Calculations on CdZn5S3Se3 in Cm with Stillinger-Weber (force field) yield a wavenumber of the lowest-lying optical phonon at the Brillouin zone centre (negative if imaginary) of 82.98 cm-1.

With MACE-MPA-0 (machine-learned potential), we obtain for TaNb3As2N2 in Cm (remark: doubtful: it relaxed to a cell whose proportions differ from the given one's by over 8%) a wavenumber of the lowest-lying optical phonon at the Brillouin zone centre (negative if imaginary) of 67.10 cm-1.

With PET-OMAD-S (machine-learned potential), we obtain for CdZnO2 in P3m1 (-2.4% biaxial strain in the (0001) plane) a wavenumber of the lowest-lying optical phonon at the Brillouin zone centre (negative if imaginary) of 57.35 cm-1.

Calculations on TiHfCN in P4/mmm (+0.75% biaxial strain in the (001) plane) with MACE-MPA-0 (machine-learned potential) yield a wavenumber of the lowest-lying optical phonon at the Brillouin zone centre (negative if imaginary) of 179.6 cm-1.